Simulation summary

monoclinic As2OSeS in C2/m by HSE06+D3 => hole mass (harmonic mean over directions) 0.595 m_e
ScTaO4 in P21 by PBEsol (remark: doubtful) => hole mass (harmonic mean over directions) 3.421 m_e
monoclinic CdZn4Se4Te in C2 by r2SCAN (remark: doubtful) => hole mass (harmonic mean over directions) 0.557 m_e
monoclinic Cd2ZnTe3 in C2 by r2SCAN => hole mass (harmonic mean over directions) 0.234 m_e